We ran binary-encounter-Bethe (BEB) theory on Hartree-Fock orbitals with an ωB97M-V threshold on gaseous Si(OMe) (name: methoxosilicon) (remark: not checked against measurements) and found that its Maxwell-averaged electron ionisation rate coefficient ⟨σv⟩ at T$_e$ = 2 eV is 1.1e-15 m³/s, its Maxwell-averaged electron ionisation rate coefficient ⟨σv⟩ at T$_e$ = 3 eV is 4.6e-15 m³/s, its Maxwell-averaged electron ionisation rate coefficient ⟨σv⟩ at T$_e$ = 5 eV is 1.8e-14 m³/s and its Maxwell-averaged electron ionisation rate coefficient ⟨σv⟩ at T$_e$ = 10 eV is 7e-14 m³/s.